Calculated properties

Within MS-PBEl, BaCaMo2O8 (space group I-4) is found to have a volume of 15.6 Å³/atom.

Within PET-OMAD-S (machine-learned potential), Li9Bi2Sb (space group Immm) is found to have a volume of 17.9 Å³/atom.